crystal & space group & case & theory & result \\
\hline
BaMnPF & P4/nmm, No. 129 & at T = 300 K & DFT-r2SCAN & lattice thermal conductivity (a) 8.6 W/(m K); lattice thermal conductivity (b) 8.6 W/(m K); lattice thermal conductivity (c) 4.6 W/(m K) \\
RuAsO$_4$ & I4$_1$md, No. 109 & at T = 300 K & DFT-r2SCAN & lattice thermal conductivity 14 W/(m K); isotopically pure lattice thermal conductivity 14 W/(m K); lattice thermal conductivity in 100 nm grains 8.8 W/(m K); lattice thermal diffusivity 4.6 mm²/s; isochoric heat capacity 2.99 MJ/(m³ K); heat capacity weighted anharmonic linewidth percent of frequency 1.4 \\